Computed values

We ran r2SCAN on PtMn₂MoN [P4/mmm] and found that its width of the hyperbolic frequency range is 0.00 eV and its average interband ε₂ between 800 and 2500 nm is 36.

When Sc3RhAg2 [Cmmm] is calculated with r2SCAN, the width of the hyperbolic frequency range is 0.00 eV and the average interband ε₂ between 800 and 2500 nm is 18.

When Ag₄Sc₃Y [P4/mmm] is calculated with r2SCAN, the width of the hyperbolic frequency range is 0.00 eV and the average interband ε₂ between 800 and 2500 nm is 23.

We ran r2SCAN on PtNiCaGe₂ [I-4m2] and found that its width of the hyperbolic frequency range is 0.00 eV and its average interband ε₂ between 800 and 2500 nm is 27.

When PtNi₃ [Pmm2] is calculated with r2SCAN, the width of the hyperbolic frequency range is 0.00 eV and the average interband ε₂ between 800 and 2500 nm is 48.

We ran r2SCAN on Au₃CuLa₂ [Fmmm] and found that its width of the hyperbolic frequency range is 0.00 eV and its average interband ε₂ between 800 and 2500 nm is 38.

We ran r2SCAN on AlNi₂Ca [P6₃/mmc] and found that its width of the hyperbolic frequency range is 0.16 eV and its average interband ε₂ between 800 and 2500 nm is 12.

When GaRu₂Y₃ [P4/mmm] is calculated with r2SCAN, the width of the hyperbolic frequency range is 0.00 eV and the average interband ε₂ between 800 and 2500 nm is 17.

We ran r2SCAN on GaZnAg₂Ca [Imm2] and found that its width of the hyperbolic frequency range is 0.00 eV and its average interband ε₂ between 800 and 2500 nm is 35.

We ran r2SCAN on NaAg2Cd4 [I4/mmm] and found that its width of the hyperbolic frequency range is 0.00 eV and its average interband ε₂ between 800 and 2500 nm is 49.

We ran r2SCAN on TiNb6Rh [Cmmm] and found that its width of the hyperbolic frequency range is 0.00 eV and its average interband ε₂ between 800 and 2500 nm is 68.

When VW2Mo3 [Cmmm] is calculated with r2SCAN, the width of the hyperbolic frequency range is 0.00 eV and the average interband ε₂ between 800 and 2500 nm is 32.

When Ti5TaSn2 [P-4m2] is calculated with r2SCAN, the width of the hyperbolic frequency range is 0.00 eV and the average interband ε₂ between 800 and 2500 nm is 39.

When SnAgMg₆ [P4/mmm] is calculated with r2SCAN, the width of the hyperbolic frequency range is 0.00 eV and the average interband ε₂ between 800 and 2500 nm is 51.

We ran r2SCAN on LaAg2Al [P63/mmc] and found that its width of the hyperbolic frequency range is 0.00 eV and its average interband ε₂ between 800 and 2500 nm is 25.

We ran r2SCAN on Ni2GaAl4 [R-3m] and found that its width of the hyperbolic frequency range is 0.00 eV and its average interband ε₂ between 800 and 2500 nm is 33.